First-principles data

Calculations on tetragonal CuMg₂InTe₄ in I4̄2m with DFT-r2SCAN yield a D_calc of 4.76 g cm⁻³, an energy above the lowest-energy combination of other phases of 22 meV atom⁻¹ and a cohesive energy (E_coh) of 3.04 eV per atom.
With r²SCAN+rVV10, we obtain for trigonal CaBi₂O₆ in P3̄1m a D_calc of 7.05 g cm⁻³, an energy above the lowest-energy combination of other phases of 35 meV atom⁻¹ and a cohesive energy (E_coh) of 4.25 eV per atom.
Calculations on monoclinic PdTe₅ in P2/m with r²SCAN+rVV10 yield a D_calc of 7.19 g cm⁻³, an energy above the lowest-energy combination of other phases of 29 meV atom⁻¹, a cohesive energy (E_coh) of 2.97 eV per atom and a density of states at the Fermi level of 0.38 per eV per atom.
With DFT-r2SCAN, we obtain for tetragonal ScHf₂CN₂ in P4/nmm a D_calc of 10.36 g cm⁻³, an energy above the lowest-energy combination of other phases of 13 meV atom⁻¹, a cohesive energy (E_coh) of 7.47 eV per atom and a density of states at the Fermi level of 0.18 per eV per atom.
Calculations on orthorhombic Ni₂SnGe in Pmmn with DFT-r2SCAN yield a D_calc of 8.37 g cm⁻³, an energy above the lowest-energy combination of other phases of 14 meV atom⁻¹, a cohesive energy (E_coh) of 4.33 eV per atom and a density of states at the Fermi level of 0.46 per eV per atom.
With DFT-r2SCAN, we obtain for orthorhombic GaAlAs₂ in Pmc2₁ a D_calc of 4.48 g cm⁻³, an energy above the lowest-energy combination of other phases of 13 meV atom⁻¹ and a cohesive energy (E_coh) of 3.57 eV per atom.
Calculations on trigonal SiAs₄Te₇ in P3̄m1 with r²SCAN+D4 yield a D_calc of 6.14 g cm⁻³ and an energy above the lowest-energy combination of other phases of 80 meV atom⁻¹.
With r²SCAN+rVV10, we obtain for triclinic Ra₂P₂S₆ in P1̄ (no spin) a D_calc of 4.51 g cm⁻³ and a cohesive energy (E_coh) of 4.26 eV per atom.
Experimentally, LiMgBN2 (tetragonal) has a density of 1.81 g/cm³ (X-ray density). Calculations on tetragonal LiMgBN₂ in I4̄m2 with DFT-r2SCAN yield a D_calc of 1.85 g cm⁻³, an energy above the lowest-energy combination of other phases of -22 meV atom⁻¹ and a cohesive energy (E_coh) of 4.89 eV per atom.
With r²SCAN+U, we obtain for triclinic Sr₇GdMn₈Se₈O₄₈ in P1 a D_calc of 4.83 g cm⁻³ and an energy above the lowest-energy combination of other phases of 91 meV atom⁻¹.
With DFT-r2SCAN, we obtain for cubic Mg₆GaO₈ in Fm3̄m a D_calc of 3.87 g cm⁻³, an energy above the lowest-energy combination of other phases of 105 meV atom⁻¹, a cohesive energy (E_coh) of 5.02 eV per atom and a density of states at the Fermi level of 0.26 per eV per atom.
With DFT-r2SCAN, we obtain for monoclinic Zr₁₂Au₄C₉Bi₆ in C2/m a D_calc of 9.27 g cm⁻³, an energy above the lowest-energy combination of other phases of 35 meV atom⁻¹, a cohesive energy (E_coh) of 6.02 eV per atom and a density of states at the Fermi level of 0.25 per eV per atom.
With DFT-r2SCAN, we obtain for orthorhombic Mg₆Rh in Cmcm a D_calc of 2.92 g cm⁻³, an energy above the lowest-energy combination of other phases of 39 meV atom⁻¹, a cohesive energy (E_coh) of 2.44 eV per atom and a density of states at the Fermi level of 0.43 per eV per atom.
With DFT-r2SCAN, we obtain for trigonal Zr₄Fe₆AlSi in P3̄m1 a D_calc of 6.99 g cm⁻³, an energy above the lowest-energy combination of other phases of -1 meV atom⁻¹, a cohesive energy (E_coh) of 5.30 eV per atom and a density of states at the Fermi level of 0.48 per eV per atom.
With DFT-r2SCAN, we obtain for ScZr5N6 in C2/m a D_calc of 6.79 g cm⁻³, an energy above the lowest-energy combination of other phases of 7 meV atom⁻¹, a cohesive energy (E_coh) of 7.10 eV per atom and a density of states at the Fermi level of 0.28 per eV per atom.
With DFT-r2SCAN, we obtain for orthorhombic MgPdAl in Pnma a D_calc of 5.25 g cm⁻³, an energy above the lowest-energy combination of other phases of 24 meV atom⁻¹, a cohesive energy (E_coh) of 3.78 eV per atom and a density of states at the Fermi level of 0.32 per eV per atom.